* B3-type GaN with In at 4.17% cation-site occupancy, zero stress, one Ga46In2N48 special quasirandom structure (SQS): r2SCAN (remark: the same calculation in HSE06 missed its lab check) computed band gap (counting any defect levels) 2.02 eV